Calculated properties

At the PBEsol on HSE06 geometries level, Au on Si's site next to interstitial Na in diamond cubic Si [Fd-3m] (charge -1, spin 1/2, about C1 symmetry, nucleus: Si with 4 Si at 2.35 to 2.36 Å, 3.83 Å from the atom with the most spin) shows a net spin within the atom's Voronoi cell of 0.026 electrons. At the HSE06 level, In on Sn's site next to Nb on Sn's site in rutile SnO2 [P42/mnm] (charge +1, spin 1/2, about Cs symmetry, nucleus: Nb with 6 O at 1.90 to 2.05 Å, part of the defect, 5.02 Å from the atom with the most spin) shows a net spin within the atom's Voronoi cell of 0.000 electrons. At the DD-PBE0 on HSE06 geometries level, germanium-site yttrium in tetragonal germanium dioxide (charge +1, spin 1, about C2v symmetry, nucleus: Y with 8 O at 2.04 to 2.85 Å, part of the defect, 2.32 Å from the atom with the most spin) shows a net spin within the atom's Voronoi cell of -0.009 electrons. According to HSE06, a complex of antisite arsenic on the gallium sublattice and a vacancy on the gallium sublattice in GaAs (gallium arsenide) (charge -2, spin 1/2, about Cs symmetry, nucleus: Ga with 4 As at 2.45 to 2.46 Å, 10.23 Å from the atom with the most spin, mean of 2 alike) has a net spin within the atom's Voronoi cell of 0.007 electrons, a s-orbital spin population in the atom's PAW sphere of 0.003 electrons and an atomic p spin population ρp (PAW sphere) of 0.003 electrons. At the PBEsol on HSE06 geometries level, N on O's site next to Y on Hf's site in monoclinic HfO2 [P21/c] (charge +3, spin 1/2, on the O site with 3 Hf at a mean 2.08 Å, about C1 symmetry, nucleus: Hf with 7 O at 2.02 to 2.26 Å and 1 N at 2.58 Å, 2.58 Å from the atom with the most spin) shows a net spin within the atom's Voronoi cell of 0.005 electrons. At the PBEsol on HSE06 geometries level, a complex of oxygen-site chlorine and zirconium-site strontium in monoclinic zirconia (charge -2, spin 1/2, on the O site with 3 Zr at a mean 2.09 Å, about C1 symmetry, nucleus: Zr with 6 O at 2.03 to 2.30 Å and 1 Cl at 2.49 Å, with the most spin) shows a net spin within the atom's Voronoi cell of 0.309 electrons. At the DD-PBE0 on HSE06 geometries level, a complex of oxygen-site chlorine and gallium-site lithium in beta-gallium oxide [C2/m] (charge +1, spin 1, on the Ga site with 4 O at a mean 1.84 Å and the O site with 3 Ga at a mean 1.91 Å, about Cs symmetry, nucleus: Ga with 4 O at 1.82 to 1.89 Å, 1.89 Å from the atom with the most spin, mean of 2 alike) shows a net spin within the atom's Voronoi cell of -0.005 electrons. According to DD-PBE0 on HSE06 geometries, magnesium-site zinc in MgO (magnesium oxide) (charge +1, spin 1/2, about D2h symmetry, nucleus: Zn with 6 O at 2.02 to 2.13 Å, part of the defect, 2.02 Å from the atom with the most spin) has a net spin within the atom's Voronoi cell of 0.106 electrons. At the DD-PBE0 on HSE06 geometries level, indium-site gold in InP (indium phosphide) (charge +1, spin 3/2, about Td symmetry, nucleus: In with 4 P at 2.56 Å, 7.22 Å from the atom with the most spin, mean of 12 alike) (remark: the ground state is unsure) shows a net spin within the atom's Voronoi cell of -0.001 electrons. According to HSE06, silicon-site cobalt in zinc-blende Si0.5Ge0.5 [F-43m] (an ordered alloy, charge -2, spin 3/2, about Td symmetry, nucleus: Ge with 1 Co at 2.36 Å and 3 Si at 2.39 Å, 2.36 Å from the atom with the most spin, mean of 4 alike) has a net spin within the atom's Voronoi cell of 0.033 electrons, a s-orbital spin population in the atom's PAW sphere of 0.003 electrons, an atomic p spin population ρp (PAW sphere) of -0.007 electrons and a d-orbital spin population in the atom's PAW sphere of 0.005 electrons. At the HSE06 level, Mn on Hf's site in HfSiO4 [I41/amd] (charge -2, spin 5/2, about D2d symmetry, nucleus: Si with 4 O at 1.60 to 1.64 Å, 3.0 Å from the atom with the most spin, mean of 2 alike) shows a net spin within the atom's Voronoi cell of 0.000 electrons. According to DD-PBE0 on HSE06 geometries, a complex of aluminum-site gallium and aluminum-site lanthanum in α-alumina (charge +1, spin 1/2, about C1 symmetry, nucleus: La with 10 O at 2.14 to 3.04 Å, part of the defect, 4.16 Å from the atom with the most spin) has a net spin within the atom's Voronoi cell of 0.020 electrons.